Simulation summary

molybdenum selenide Mo9Se11 (P63/m), isolated Al solute atom by r2SCAN (remark: it replaces Mo) -> heat of solution at saturation 1.19 eV, change of volume 1.1 Å³ per solute atom
MnP-type NiSi (Pnma), dilute La solute by r2SCAN (remark: it replaces Si) -> heat of solution at saturation 4.29 eV, change of volume 19.4 Å³ per solute atom
vanadium nitride V8N (P42/mnm), dilute Hf replacing vanadium (Hf_V) by r2SCAN -> heat of solution at saturation 1.05 eV, change of volume 8.0 Å³ per solute atom
YB6 (yttrium hexaboride) (Pm-3m), isolated Fe solute atom by r2SCAN (remark: it replaces Y) -> heat of solution at saturation 1.73 eV, change of volume 3.6 Å³ per solute atom, solute moment 2.8 μB
nickel rhodium sulfide Ni3Rh3S8 (R-3m), isolated Al solute atom by r2SCAN (remark: it replaces Ni) -> heat of solution at saturation 0.19 eV, change of volume 6.9 Å³ per solute atom
chromium boride Cr3B4 (Immm), dilute Hf replacing Cr (Hf_Cr) by r2SCAN -> heat of solution at saturation 1.36 eV, change of volume 7.8 Å³ per solute atom
MAX-phase Ti2GaC, isolated Si solute atom by r2SCAN (remark: it replaces Ga) -> heat of solution at saturation 0.23 eV, change of volume -3.1 Å³ per solute atom
EuCdPb intermetallic (P63mc), isolated Si solute atom by r2SCAN (remark: it replaces Pb) -> heat of solution at saturation 0.38 eV, change of volume -16.7 Å³ per solute atom
Ni3Cu (Pm-3m), dilute Au solute by r2SCAN (remark: it replaces Ni) -> heat of solution at saturation 0.56 eV, change of volume 7.8 Å³ per solute atom
C40 tantalum disilicide, dilute B replacing Si (B_Si) by r2SCAN -> heat of solution at saturation 1.85 eV, change of volume -5.6 Å³ per solute atom
A15 V3Ni, isolated Si solute atom by r2SCAN (remark: it replaces Ni) -> heat of solution at saturation -0.01 eV, change of volume 0.3 Å³ per solute atom
hafnium aluminum nitride Hf3Al3N (Fd-3m), isolated Ba solute atom by r2SCAN (remark: it replaces Hf) -> heat of solution at saturation 4.43 eV, change of volume 15.8 Å³ per solute atom
L1₂-ordered Pt3Ag, isolated Bi solute atom by r2SCAN (remark: it replaces Ag) -> heat of solution at saturation 0.53 eV, change of volume 8.0 Å³ per solute atom
Y3Ag2Al7 (R-3m), dilute W solute by r2SCAN (remark: it replaces Al) -> heat of solution at saturation 1.07 eV, change of volume 1.6 Å³ per solute atom
AuCu3-type YTl3 (Pm-3m), isolated Si solute atom by r2SCAN (remark: it replaces Tl) -> heat of solution at saturation 1.15 eV, change of volume -7.1 Å³ per solute atom
fluorite-type cobalt disilicide (Fm-3m), isolated P solute atom by r2SCAN (remark: it replaces Si) -> heat of solution at saturation 0.18 eV, change of volume -1.1 Å³ per solute atom
L12 Fe3Ga, isolated Cr solute atom by r2SCAN (remark: it replaces Fe) -> heat of solution at saturation 0.93 eV, change of volume 3.6 Å³ per solute atom, solute moment 2.2 μB
B2 FeCo (Pm-3m), dilute Si solute by r2SCAN (remark: it replaces Fe) -> heat of solution at saturation 0.20 eV, change of volume -1.5 Å³ per solute atom
Cu3Al intermetallic (Pmmn), isolated Ca solute atom by r2SCAN (remark: it replaces Al) -> heat of solution at saturation 1.72 eV, change of volume 12.8 Å³ per solute atom
anti-CdI2-type dititanium oxide (P-3m1), isolated Co solute atom by r2SCAN (remark: it replaces Ti) -> heat of solution at saturation 2.44 eV, change of volume -2.0 Å³ per solute atom, solute moment 2.0 μB
iron palladium selenide FePd2Se2 (Ibam), isolated S solute atom by r2SCAN (remark: it replaces Se) -> heat of solution at saturation 0.23 eV, change of volume -3.1 Å³ per solute atom
manganese iridium germanide Mn3IrGe (P213), isolated W solute atom by r2SCAN (remark: it replaces Mn) -> heat of solution at saturation 0.99 eV, change of volume 0.1 Å³ per solute atom, solute moment -0.2 μB
antiperovskite Ti3AlN, isolated Ni solute atom by r2SCAN (remark: it replaces Al) -> heat of solution at saturation 0.61 eV, change of volume -4.1 Å³ per solute atom
W2C (P-31m), dilute Ta solute on W's site by r2SCAN -> heat of solution at saturation -0.15 eV, change of volume 1.7 Å³ per solute atom
nickel platinum silicide NiPt3Si4 (P21/m), isolated As solute atom by r2SCAN (remark: it replaces Si) -> heat of solution at saturation 0.78 eV, change of volume 3.8 Å³ per solute atom
Mn2Co2Al7 intermetallic (C2/m), isolated Si solute atom by r2SCAN (remark: it replaces Al) -> heat of solution at saturation 0.11 eV, change of volume -3.9 Å³ per solute atom, solute moment 0.1 μB
SrAl4 intermetallic (I4/mmm), isolated Sn solute atom by r2SCAN (remark: it replaces Al) -> heat of solution at saturation 0.34 eV, change of volume 9.3 Å³ per solute atom, strongest binding with a neighbouring vacancy 0.65 eV
zirconium tantalum ruthenium silicide Zr2TaRu5Si2 (P4/mbm), dilute B replacing Si (B_Si) by r2SCAN -> heat of solution at saturation 0.06 eV, change of volume -7.7 Å³ per solute atom
Ti4GeSi3 (P21/m), dilute B solute on Si's site by r2SCAN -> heat of solution at saturation 1.29 eV, change of volume -8.3 Å³ per solute atom
niobium aluminum carbide Nb3Al2C (P4132), isolated Sn solute atom by r2SCAN (remark: it replaces Al) -> heat of solution at saturation 0.40 eV, change of volume 3.9 Å³ per solute atom
β-MoB2 (R-3m), dilute Ag solute by r2SCAN (remark: it replaces Mo) -> heat of solution at saturation 2.66 eV, change of volume 3.6 Å³ per solute atom
Cu3Au-type MnNi3, isolated Se solute atom by r2SCAN (remark: it replaces Mn) -> heat of solution at saturation 1.31 eV, change of volume 2.0 Å³ per solute atom